* Al(CH3)2Cl adsorbed on Al-terminated γ-TiAl(110) precovered with 19.0 Ti per nm², 1.37 nm² of surface per periodic cell: rev-vdW-DF2 (remark: the surface itself rearranges; the layer rearranges into a lower form than its reference; an adsorbed state may be short-lived; it may split as it lands) smallest bond length between Al of the adsorbate and Ti of the surface 2.71 Å, smallest bond length between C of the adsorbate and Ti of the surface 2.25 Å, smallest bond length between Cl of the adsorbate and Ti of the surface 2.37 Å, largest Al-C bond length inside the adsorbate 2.12 Å, Al-Cl bond length of the adsorbed species 2.56 Å